{"compound": "a single Ir adatom at a B step (with a triangular microfacet), with Mg in every second site of its edge, of Ir(111)", "method": "r²SCAN+rVV10", "remark": "this method missed its lab check on barriers; the adatom is metastable, as it's lower once it enters or rearranges the surface; the program warned about an electronic state; the added element's arrangement is assumed", "step-descent barrier by exchange, from the upper step edge [eV]": 0.439, "additional step-edge barrier for exchange descent, taken as descent saddle energy minus terrace saddle energy [eV]": -0.278}